Calculated properties

amorphous In-Ga-Zn oxide (In:Ga:Zn = 3:2:1), 24 Ga atoms, defect-free, quenched sample 3
functional: DFT-r2SCAN
remark: not checked against measurements; a learned potential made the glass
initial-state contribution to the gallium 1s binding-energy shift, averaged over the 14 atoms bonded to 4 O and referenced to the average of all gallium atoms: 0.06 eV
initial-state contribution to the gallium 1s binding-energy shift, averaged over the 10 atoms bonded to 5 O and referenced to the average of all gallium atoms: -0.08 eV

zinc-blende ZnS [F-43m], Cl on S's site next to a vacancy of S, in its lowest form at each charge
functional: DD-r²SCAN
remark: not checked against measurements
P_min (q = +1, EF at VBM), lowest principal value of the elastic dipole tensor Pij (P > 0 for expansion): -7.9 eV
elastic dipole tensor, middle principal component, q = +1, EF at VBM, positive if the defect expands the lattice: -3.4 eV
P1 in the +1 charge state for EF = Ev (elastic dipole principal values ordered P1 ≥ P2 ≥ P3, positive for dilatation of the crystal): -0.6 eV

RuOF4* → RuOF3* + F* on Ru(0001) already carrying 4.9 × 10¹⁴ C2H5/cm², surface cell area 1.02 nm²
functional: harmonic transition-state theory on optB88-vdW//rev-vdW-DF2
remark: the same calculation in rev-vdW-DF2 missed its lab check on clean surfaces' barriers; the layer has a lower arrangement that the search missed; the layer rearranges into a higher form than its reference, and a lower one may exist; the search may have missed a lower arrangement of the layer; the barrier may be far too high, as the top wasn't joined to the reactant; no saddle, as the path falls straight to the products; may be too fast, as any rise to the separated fragments isn't counted
log10 of the forward rate coefficient in s⁻¹ at 200 °C: 9.3
log10 of the forward rate coefficient in s⁻¹ at 300 °C: 9.9
log10 of the forward rate coefficient in s⁻¹ at 400 °C: 10.4

beta-Si3N4, titanium–phosphorus defect pair (TiSi–PSi), charge -2, C1 symmetry, further mode above the host's phonon bands: the only one, largest on an N with 2 Si as neighbours
functional: DFT-r2SCAN
mode frequency (harmonic): 1219 cm⁻¹